{"formula": "clean C54-TiSi2(001)", "case": "C atom (bonded to H and 2 C, and to Si of the surface) of intact adsorbed pyrrole, surface coverage 0.64 nm⁻²", "xc": "RPBE ΔSCF on r2SCAN+rVV10 geometries", "remark": "its lab check passed, but had no case like this; the thin slab distorts; the surface is metastable, as it has a lower form", "core-level C 1s binding energy (from the Fermi level, calibrated to one measured line) [eV]": 284.60}
{"formula": "clean (100) surface of TiN", "case": "reaction [C4H7O]* + MoCl5 → Cl* + [C4H7O]MoCl4* at a full inhibitor layer of butanal (bound by butanal → C4H7O* + ½ H2; 5.6 per nm²), less one molecule per cell,, 1.78 nm² supercell, gas pressure 10 Pa", "xc": "transition-state theory on r2SCAN+rVV10", "remark": "not checked against measurements; an upper limit; with estimated vibrations", "log10 of the reaction probability per collision (400 °C)": 0.0}
{"formula": "aqueous cleavage of the Si-As bond of SiH2(OH)-AsH2 (a cluster model of arsenic-doped silicon) by water", "case": "neat H₂O, direct path not via an adduct, 3 added explicit H₂O", "xc": "PBE0-D3(BJ)/SMD//B3LYP-D4", "remark": "this method missed its lab check", "Gibbs energy of the reactant complex relative to the separated reactants (25 °C) [kJ/mol]": 9.7, "Gibbs energy of the first transition state relative to the separated reactants (Si-O forms, Si-As breaks and H transfer, 25 °C) [kJ/mol]": 76.5, "Gibbs energy of the intermediate relative to the separated reactants (with the bond broken and a new group on the center, 25 °C) [kJ/mol]": 48.3, "Gibbs energy of the product complex relative to the separated reactants (25 °C) [kJ/mol]": -49.8}
{"formula": "free pair of neutral phosphorus and indium atoms", "case": "spin treatment: unrestricted, state: lowest found", "xc": "scalar-relativistic r2SCAN", "expectation value of S² (1.2 Å apart)": 0.00, "expectation value of S² (1.3 Å apart)": 0.00, "expectation value of S² (1.4 Å apart)": 0.00, "expectation value of S² (1.5 Å apart)": 0.00, "expectation value of S² (1.6 Å apart)": 0.00, "expectation value of S² (1.8 Å apart)": 0.00}
{"formula": "the gas-phase dissociative electron attachment e⁻ + Ir(EtCp)(C2H4) → Ir(C2H4) + EtCp⁻", "xc": "r2SCAN-D4//ωB97X-D3(BJ)", "remark": "not checked against measurements", "thermochemical threshold energy at 0 K [eV]": 2.32}
{"formula": "gas-phase reaction BiH2Br → BiH + HBr", "xc": "transition-state theory on r2SCAN-D4//ωB97M-V", "remark": "not checked against measurements; the products need a change of spin", "log10 of the high-pressure rate constant in s⁻¹ (200 °C)": -0.6, "log10 of the high-pressure rate constant in s⁻¹ (300 °C)": 1.9, "log10 of the high-pressure rate constant in s⁻¹ (400 °C)": 3.7}
{"formula": "free pair of neutral calcium and palladium atoms", "case": "lowest electronic state found, head-on collision, vs. center-of-mass energy", "xc": "scalar-relativistic ωB97M-V", "remark": "not checked against measurements", "distance of closest approach (at 1 eV) [Å]": 1.813, "distance of closest approach (at 3 eV) [Å]": 1.700, "distance of closest approach (at 10 eV) [Å]": 1.507, "distance of closest approach (at 30 eV) [Å]": 1.290, "distance of closest approach (at 100 eV) [Å]": 1.031, "distance of closest approach (at 300 eV) [Å]": 0.807}
{"formula": "gas-phase ion-pair formation e⁻ + (CH2SiCl2)2 → C2H3Cl4Si2⁺ (SMILES Cl[Si]1(Cl)[CH][Si](Cl)(Cl)C1) (rearranged) + H⁻ + e⁻", "case": "parent molecule: 1,1,3,3-tetrachloro-1,3-disilacyclobutane", "xc": "ωB97M-V//ωB97X-D3(BJ)", "remark": "not checked against measurements", "thermochemical threshold energy at 0 K [eV]": 11.86}
{"formula": "zb-GaN:Ca,Ti with Ca on 12.5% and Ti on 12.5% of cation sites", "case": "fully relaxed, single Ga36Ca6Ti6N48 SQS", "xc": "DFT (PBEsol)", "remark": "not checked against measurements; sensitive to the k-mesh or electronic state", "energy relative to the wurtzite phase [meV per formula unit]": 15.8}
{"formula": "pristine Ru(0001) vs. AlN(0001) (top Al layer capped with 75% NH2 and 25% NH3)", "case": "initial uptake of tricarbonyl(trimethylenemethane)ruthenium after the inhibitor (dimethylamino)trimethylsilane (100 Pa; a layer with a one-molecule gap in each cell wherever it stays), precursor supplied at 10 Pa", "xc": "transition-state theory on rev-vdW-DF2//r2SCAN+rVV10 (no better than guessing on published processes)", "remark": "this method missed its lab check on sticking probabilities; first steps on ideal surfaces, not a film's selectivity; this approach missed its lab check on selectivity; uptake on AlN may be too low; uptake on Ru(0001) may be too high", "log10 of the uptake rate on Ru(0001) over that on AlN (150 °C)": 20.4, "log10 of the uptake rate on Ru(0001) over that on AlN (250 °C)": 17.3, "log10 of the uptake rate on Ru(0001) over that on AlN (350 °C)": 15.1}
{"formula": "gas-phase dissociative electron attachment e⁻ + HfBr(NMe2)3 → HfBr(NMe2)2⁻ + NMe2", "xc": "PBE0-D3(BJ)//ωB97X-D3(BJ)", "remark": "not checked against measurements", "thermochemical threshold energy at 0 K [eV]": 3.69}
{"formula": "amorphous In-Ga-Zn oxide (In:Ga:Zn = 2:1:2)", "case": "O atom (neighbours Zn at 2.03 Å (which has 4 O), In at 2.09 Å (5 O), In at 2.12 Å (5 O), In at 2.34 Å (6 O); 2.43 Å from the defect) at an O vacancy (charge +2; the missing O was bonded to 2 In and 2 Zn; nearest metals In at 2.4 Å, Zn at 2.7 Å, In at 2.8 Å, Zn at 3.2 Å and In at 3.6 Å)", "xc": "LAK on r2SCAN geometries", "remark": "such values missed their lab check; a learned potential made the glass; includes a lasting rearrangement of the glass", "quadrupole coupling C_Q of ¹⁷O [MHz]": 2.31, "field-gradient asymmetry η": 0.76}
{"formula": "L12 SnNi3", "sg": "Pm-3m, #221", "case": "relaxed using the r2SCAN functional", "xc": "r2SCAN + Boltzmann transport with a constant relaxation time", "remark": "this method missed its lab check on Hall coefficients for a constant mean free path; the mean Hall coefficient's sign depends on the scattering that is assumed", "ordinary weak-field Hall coefficient at 295 K (negative if electron-like) [×10⁻¹⁰ m³/C]": -10.4}
{"formula": "gas-phase dissociative electron attachment e⁻ + RuMeCl → RuCl + CH3⁻", "xc": "PBE0-D3(BJ)//ωB97X-D3(BJ)", "remark": "not checked against measurements; a ground state's spin is unsure", "thermochemical threshold energy at 0 K [eV]": 2.30}
{"formula": "SiCl4 adsorbed on Si-terminated NiSi2(111) precovered with 2.6 Me-amd per nm²", "case": "1.54 nm² cell, Me-amd: N,N'-dimethylacetamidinate", "xc": "RPBE//rev-vdW-DF2", "remark": "the same calculation in rev-vdW-DF2 missed its lab check on clean surfaces", "adsorption energy (negative if bound) [eV]": 1.04}
{"formula": "zinc blende Ga0.75Sc0.25N with B on 12.5% of the cation sites", "case": "stress-free, one quasi-random Ga30Sc12B6N48 cell", "xc": "r2SCAN+rVV10", "effective coordination number of N": 3.1, "mean bond length of N [Å]": 1.840}
{"formula": "Hf in place of one Si atom 2.5 Å below the Ni/Si-terminated NiSi(111) surface", "case": "axes b < a < c", "xc": "BEEF-vdW on rescaled rev-vdW-DF2 geometries", "remark": "the same calculation in rev-vdW-DF2 missed its lab check on pure metals", "substitution energy (Hf taken from solid Hf, Si returned to solid Si) [eV]": 0.08, "segregation energy (from the like site 4.9 Å deep, negative if this site is favored) [eV]": -0.35}
{"formula": "SiClN(CH3)2(ads) on TaSi2(10-12) with Si termination", "xc": "rev-vdW-DF2", "shortest bond from adsorbate N to surface Si [Å]": 1.94, "shortest bond from adsorbate Si to surface Si [Å]": 2.49, "shortest bond from adsorbate Si to surface Ta [Å]": 2.61, "C-N bond length within the adsorbate [Å]": 1.48, "N-Si bond length within the adsorbate [Å]": 1.92, "Si-Cl bond length within the adsorbate [Å]": 2.13}
{"formula": "a shorted capacitor of polar (Pca21) ZrO2 (001) between NiAl(110) electrodes", "case": "8 cation planes thick, CsCl-type NiAl strained to fit the film, abrupt single-domain model, polarization counted from cubic fluorite", "xc": "PBEsol with a finer k-mesh on r2SCAN+rVV10 geometries", "remark": "the same calculation in r2SCAN+rVV10 missed its lab check; the electrode is strained by up to 7.8%; an electrode reconstructed; includes any change in the interface's bonding", "change in the electron barrier on polarization switching (pointing away from the electrode minus toward it) [eV]": 0.36}
{"formula": "reaction POCl(g) + e⁻ → PCl⁻(g) + O(g)", "xc": "PBE0-D3(BJ)//ωB97X-D3(BJ)", "remark": "not checked against measurements", "thermochemical threshold energy at 0 K [eV]": 5.18}
{"formula": "Si3N4", "case": "nitrogen recoil atom, β-Si3N4 type, PKA site: off 3-fold axes, CN = 3 (Si), cell: 182 atoms, 0 K, recoil angle to [-1010] ≈ 3°, to a PKA→neighbor bond vector = 55°, impact parameter b = 0.5 Å for N at 4.1 Å along the recoil direction, E_PKA = 17.2 eV, one trajectory", "xc": "HSE06 on r2SCAN geometries", "remark": "not checked against measurements", "potential energy over the perfect crystal's (at the trajectory's highest frame) [eV]": 14.78}
{"formula": "RuTi", "sg": "Pm-3m", "case": "Co on Ti's site", "xc": "r2SCAN meta-GGA", "Bader charge of Co [e]": 0.15, "magnetic moment of Co [μB]": 2.20, "relaxation volume [Å³]": -3.1, "shortest Co-Ru distance [Å]": 2.69, "shortest Co-Ti distance [Å]": 2.98}
{"formula": "gaseous TaO(OH)3⁺", "case": "doublet, cation of: trihydroxooxotantalum", "xc": "ωB97X-D3(BJ)", "Hirshfeld charge on the Ta atom [e]": 1.13, "Hirshfeld charge on the lone O on the central Ta [e]": -0.11, "least positive Hirshfeld charge on one hydroxo ligand [e]": -0.02, "most positive Hirshfeld charge on one hydroxo ligand [e]": 0.00, "Hirshfeld spin population on the Ta atom": 0.03, "Hirshfeld spin population on the lone O on the central Ta": 0.91}
{"formula": "the reaction cyclo[CH2CH2CH2CH2CH2CH]* → cyclo[CH2CH2CH2CH2CHCH]* + H* on Ru/Si-terminated CsCl-type RuSi(110)", "xc": "harmonic transition-state theory on r2SCAN+rVV10//rev-vdW-DF2", "remark": "the same calculation in rev-vdW-DF2 missed its lab check on barriers", "log10 of the forward rate constant in s⁻¹ (200 °C)": 5.1, "log10 of the forward rate constant in s⁻¹ (300 °C)": 6.6, "log10 of the forward rate constant in s⁻¹ (400 °C)": 7.7, "log10 of the backward rate constant in s⁻¹ (300 °C, per site at unit coverages)": 5.4}